Calculated properties

| crystal | symmetry | method | ΔE$_{f}$ [eV/atom] |
|---|---|---|---|
| orthorhombic TiHf$_{4}$C$_{2}$N$_{3}$ | Immm | r²SCAN | -1.61 |